First-principles data

formula & space group & method & result \\
\hline
ScZr$_2$Zn$_2$ intermetallic & Cmcm, No. 63 & r²SCAN & volume per atom 19 Å³/atom \\
La$_2$Pd$_2$SbAs & P-6m2, No. 187 & r²SCAN & average Bader volume of La 22.1 Å³; average Bader volume of Pd 22.8 Å³; average Bader volume of Sb 28.8 Å³; average Bader volume of As 25.6 Å³ \\
fresnoite-type Cs$_2$V$_3$O$_8$ & - & r2SCAN+U & elastic modulus c$_{11}$ 108 GPa; elastic modulus c$_{12}$ 53.0 GPa; elastic modulus c$_{13}$ 22.8 GPa; elastic modulus c$_{33}$ 39.7 GPa; elastic modulus c$_{44}$ 15.0 GPa; elastic modulus c$_{66}$ 35.1 GPa \\
C$_5$H$_{10}$Cl$_4$N$_3$O$_2$P$_3$ & P-1, No. 2 & HSE & calculated energy band gap 5.8 eV \\